Within LAK, Ge$_3$Si$_5$ [P3m1, #156] is found to have an enthalpy of formation of 0.05 eV per atom. Within DFT-PBEsol, a two-dimensional crystal of GeBi$_2$SeTe$_3$ (remark: doubtful) is found to have an E$_{vac}$ − E$_{VBM}$ of 5.81 eV.